Computed values

According to r²SCAN+rVV10, a free-standing (100) film of 6 cation layers cut from polar orthorhombic (Pca21) HfO2 (polar axis c, with 1 × (O replaced by NH) on each face per 25 Å² cell) (remark: the same calculation in HSE06 missed its lab check; sensitive to the arrangement of H; the k-mesh can miss a band edge) has an ionization energy (IE) from the bulk VBM to the mean vacuum level of the two faces of 6.93 eV.
According to r²SCAN+rVV10, a free-standing (100) film of 6 cation layers cut from antipolar orthorhombic (Pbca) Hf0.5Zr0.5O2 (indexed on a 10.0 × 5.2 × 5.1 Å cell, Hf and Zr in alternate planes, with 3 H2O taken up on each face per 27 Å² cell) (remark: not checked against measurements; some molecules are loosely bound and turn easily; sensitive to the arrangement of H; the k-mesh can miss a band edge) has an ionization potential (IP) at the face with the higher vacuum level of 7.85 eV, a surface ionization potential on the side where the vacuum level lies lower of 6.47 eV, a higher-vacuum-level-side electron affinity of 3.27 eV, an electron affinity (EA) on the lower-vacuum-level side of 1.89 eV and a calculated electronic band gap (counting any surface states) of 4.58 eV.
At the HSE06 on r²SCAN+rVV10 geometries level, a freestanding ZrO2 membrane with (112) faces and 8 cation layers, derived from the tetragonal P42/nmc polymorph (clean surfaces, biaxial strain ε = +3%, indices of the 3.6 × 3.6 × 5.2 Å bulk cell) (remark: not checked against measurements; it may have no barrier to the lower form; only metastable; the k-mesh can miss a band edge) shows a mean IE of the two faces of 6.62 eV, a mean electron affinity of the two faces of 1.56 eV and a calculated electronic band gap (counting any surface states) of 5.06 eV.